First-principles data

compound  case  functional  net QTAIM charge of the adsorbate [e]  work function shift upon adsorption [eV]  magnitude of the net Hirshfeld spin moment on the adsorbate [μB]
WCl5 on clean Co(0001)  coverage 1.19 per nm², intact  r2SCAN+rVV10  -1.14  0.35  1.55